Computed values

At the DFT (PBE) level, GaCo (Pm-3m) (with the lattice vectors of CoFe) shows a density of electronic states g(E) within roughly 0.2 eV on either side of the Fermi level of 0.506 states/eV per atom, an average Fermi velocity of 2.967 10⁵ m/s and a maximum atom-resolved spin moment of 0.000 μ_B. According to DFT (PBEsol), L10 NiFe (P4/mmm) has a density of electronic states g(E) within roughly 0.2 eV on either side of the Fermi level of 0.630 states/eV per atom, an average Fermi velocity of 4.480 10⁵ m/s, a degree of spin polarisation around E_F of -31.36 %, a maximum atom-resolved spin moment of 2.564 μ_B and an E − E(R-3m) of -95.91 meV per atom. In experiments on Fe0.5Ni0.5 (alloy, Fm-3m), the ordered moment is 2.54 μB (single crystal, for Fe, 300 K, disordered, neutron scattering). At the LAK level, AlTiCo (F-43m) shows a density of electronic states g(E) within roughly 0.2 eV on either side of the Fermi level of 0.958 states/eV per atom and an average Fermi velocity of 3.521 10⁵ m/s. According to revPBE, MnMo3P4 (P-6m2) has a density of electronic states g(E) within roughly 0.2 eV on either side of the Fermi level of 0.488 states/eV per atom, a degree of spin polarisation around E_F of 4.41 % and a maximum atom-resolved spin moment of 0.723 μ_B. At the DFT (PBE) level, Ti3HfSi4 (Pm) (+1.2% [001] uniaxial strain) shows a density of electronic states g(E) within roughly 0.2 eV on either side of the Fermi level of 0.293 states/eV per atom. According to DFT-LDA, ZrHfN2 (P-6m2) (with the lattice vectors of HfNbN2) has a density of electronic states g(E) within roughly 0.2 eV on either side of the Fermi level of 0.284 states/eV per atom and an average Fermi velocity of 5.152 10⁵ m/s. At the r2SCAN meta-GGA level, MoAlNb (P3m1) shows a density of electronic states g(E) within roughly 0.2 eV on either side of the Fermi level of 0.454 states/eV per atom and an average Fermi velocity of 4.229 10⁵ m/s. At the DFT (PBE) level, Nb2V4N3 (C2/m) shows a density of electronic states g(E) within roughly 0.2 eV on either side of the Fermi level of 0.574 states/eV per atom. At the DFT (PBE) level, RuTiSr2O6 (P4/mmm) (with the lattice vectors of Sr2HfRuO6) shows a density of electronic states g(E) within roughly 0.2 eV on either side of the Fermi level of 0.260 states/eV per atom, a degree of spin polarisation around E_F of -53.10 % and a maximum atom-resolved spin moment of 1.372 μ_B. According to r2SCAN meta-GGA, RuCaO2Se (P4/mmm) (under an applied pressure of 5 GPa) has a density of electronic states g(E) within roughly 0.2 eV on either side of the Fermi level of 0.603 states/eV per atom. At the rev-vdW-DF2 level, CuFeI4 (Cm) (-3% biaxial strain in the (001) plane) shows a density of electronic states g(E) within roughly 0.2 eV on either side of the Fermi level of 1.102 states/eV per atom, a degree of spin polarisation around E_F of -31.17 %, a maximum atom-resolved spin moment of 3.327 μ_B, an E_strain of 10.18 meV per atom and an average of the two in-plane principal stresses (tension taken as positive) of -1.785 GPa. At the r2SCAN meta-GGA level, VNb2N3 (Immm) (under an applied pressure of 3 GPa) shows a density of electronic states g(E) within roughly 0.2 eV on either side of the Fermi level of 0.388 states/eV per atom, a degree of spin polarisation around E_F of 22.04 % and a maximum atom-resolved spin moment of 1.854 μ_B. According to DFT-LDA, ZnMn6GeC2 (P4/mmm) has a density of electronic states g(E) within roughly 0.2 eV on either side of the Fermi level of 0.857 states/eV per atom, a degree of spin polarisation around E_F of -18.30 %, a maximum atom-resolved spin moment of 1.541 μ_B, a modulus of rigidity (Hill average) of 131.0 GPa, an E_VRH of 335.2 GPa and an elastic stiffness coefficient c11 of 538.4 GPa. According to LDA (VWN), Al2NP (P-3m1) has a density of electronic states g(E) within roughly 0.2 eV on either side of the Fermi level of 0.302 states/eV per atom and an average Fermi velocity of 9.709 10⁵ m/s. At the r2SCAN meta-GGA level, ZrLu3P4 (Pm-3m) (remark: doubtful) shows a density of electronic states g(E) within roughly 0.2 eV on either side of the Fermi level of 0.172 states/eV per atom. At the LAK level, HfTiC2 (R-3m) (-1.5% biaxial strain in the (0001) plane) shows a density of electronic states g(E) within roughly 0.2 eV on either side of the Fermi level of 0.116 states/eV per atom.